First-principles data

| crystal | theory | remark | result |
|---|---|---|---|
| amorphous La42Ta31Ge27 oxide | r²SCAN+rVV10 | a learned potential made the glass | harmonic vibrational heat capacity per unit mass at 500 K 0.397 kJ/(kg K); harmonic vibrational heat capacity per unit mass at 600 K 0.410 kJ/(kg K) |
| amorphous Zr67Ge5Te28 oxide | r²SCAN+rVV10 | a learned potential made the glass | harmonic vibrational heat capacity per unit mass at 500 K 0.506 kJ/(kg K); harmonic vibrational heat capacity per unit mass at 600 K 0.522 kJ/(kg K) |
| glassy Ta0.39Al0.37Zr0.24O2.01 | r²SCAN+rVV10 | a learned potential made the glass | harmonic vibrational heat capacity per unit mass at 500 K 0.483 kJ/(kg K); harmonic vibrational heat capacity per unit mass at 600 K 0.503 kJ/(kg K) |
| glassy Sb28Se72 | r²SCAN+rVV10 | a learned potential made the glass | harmonic vibrational heat capacity per unit mass at 500 K 0.270 kJ/(kg K); harmonic vibrational heat capacity per unit mass at 600 K 0.272 kJ/(kg K) |
| glassy Si–H (92 at.% Si and 8 at.% H, ρ = 2.414 g/cm³) | r²SCAN+rVV10 | a learned potential made the glass | harmonic vibrational heat capacity per unit mass at 100 K 0.299 kJ/(kg K); harmonic vibrational heat capacity per unit mass at 150 K 0.462 kJ/(kg K); harmonic vibrational heat capacity per unit mass at 200 K 0.587 kJ/(kg K); harmonic vibrational heat capacity per unit mass at 250 K 0.677 kJ/(kg K); harmonic vibrational heat capacity per unit mass at 300 K 0.739 kJ/(kg K); harmonic vibrational heat capacity per unit mass at 400 K 0.814 kJ/(kg K) |
| amorphous Ti88Bi12 oxide | r²SCAN+rVV10 | a learned potential made the glass | harmonic vibrational heat capacity per unit mass at 100 K 0.209 kJ/(kg K); harmonic vibrational heat capacity per unit mass at 150 K 0.330 kJ/(kg K); harmonic vibrational heat capacity per unit mass at 200 K 0.427 kJ/(kg K); harmonic vibrational heat capacity per unit mass at 250 K 0.500 kJ/(kg K); harmonic vibrational heat capacity per unit mass at 300 K 0.553 kJ/(kg K); harmonic vibrational heat capacity per unit mass at 400 K 0.622 kJ/(kg K) |
| melt-quenched amorphous B21Fe61P18 | r²SCAN | a learned potential made the glass | harmonic vibrational heat capacity per unit mass at 500 K 0.553 kJ/(kg K); harmonic vibrational heat capacity per unit mass at 600 K 0.564 kJ/(kg K) |
| amorphous P5Se51S44 | r²SCAN+rVV10 | a learned potential made the glass | harmonic vibrational heat capacity per unit mass at 500 K 0.430 kJ/(kg K); harmonic vibrational heat capacity per unit mass at 600 K 0.435 kJ/(kg K) |
| melt-quenched amorphous Mo67Si33 | r²SCAN | a learned potential made the glass; some cells are partly ordered | harmonic vibrational heat capacity per unit mass at 500 K 0.325 kJ/(kg K); harmonic vibrational heat capacity per unit mass at 600 K 0.329 kJ/(kg K) |
| glassy AlSiBOxNy (Al:Si:B = 37:34:29, O:N = 76:24) | r²SCAN+rVV10 | a learned potential made the glass | harmonic vibrational heat capacity per unit mass at 100 K 0.240 kJ/(kg K); harmonic vibrational heat capacity per unit mass at 150 K 0.404 kJ/(kg K); harmonic vibrational heat capacity per unit mass at 200 K 0.549 kJ/(kg K); harmonic vibrational heat capacity per unit mass at 250 K 0.674 kJ/(kg K); harmonic vibrational heat capacity per unit mass at 300 K 0.779 kJ/(kg K); harmonic vibrational heat capacity per unit mass at 400 K 0.937 kJ/(kg K) |
| glassy In0.61Zn0.39O1.31 | r²SCAN+rVV10 | a learned potential made the glass | harmonic vibrational heat capacity per unit mass at 500 K 0.453 kJ/(kg K); harmonic vibrational heat capacity per unit mass at 600 K 0.465 kJ/(kg K) |
| melt-quenched amorphous W68Zr32 | r²SCAN | a learned potential made the glass | harmonic vibrational heat capacity per unit mass at 500 K 0.159 kJ/(kg K); harmonic vibrational heat capacity per unit mass at 600 K 0.160 kJ/(kg K) |